First-principles data

| compound | symmetry | system | method | result |
|---|---|---|---|---|
| monoclinic K3Ni5O10 | #8 | - | r2SCAN+U | mass per unit volume 4.32 g/cm³; energy above the convex hull of competing phases 1 meV per atom |
| AcIn3 | P63/mmc | (10-10) surface | r2SCAN+rVV10 | electron work function 2.99 eV |